Crystal  Symmetry  Case  Theory  ΔEf [eV]
trigonal LiCaP  No. 157  neutral Li vacancy defect, 27-atom cell, from the pure elements  PBEsol  2.17
alpha-trisilicon tetranitride  -  neutral N vacancy defect (site 3 of 4), 28-atom cell, N-rich  PET-OMat-S (machine-learned potential)  5.02